Computed values

HfO2 (Pca21), Ta on Hf's site, charge -1, spin 1, about C1 symmetry, nucleus: O with 3 Hf at 2.03 to 2.14 Å, 3.54 Å from the atom with the most spin | DD-PBE0 on HSE06 geometries (remark: the electron may be partly the host's own) | ¹⁷O isotropic hyperfine coupling constant -5.13 MHz | ¹⁷O anisotropic HFCC A_aniso (A∥ = A_iso + 2A_aniso) -0.98 MHz | ¹⁷O CQ 1.65 MHz | spin-up minus spin-down electron count in the atom's Voronoi cell 0.024 electrons